Simulation summary

| crystal | symmetry | functional | result |
|---|---|---|---|
| Na3CuHg2Ge2S8 | C2 | DFT-HSE06 | average distance from Na to its 4 nearest neighbors 2.669 Å; average distance from Cu to its 4 nearest neighbors 2.409 Å |
| Cs2Na3Br5 | C2/m | DFT-HSE06 | average distance from Na to its 4 nearest neighbors 2.973 Å |
| K₂NaLiAg₄I₈ | P222, No. 16 | DFT-r2SCAN | average distance from Na to its 4 nearest neighbors 3.003 Å |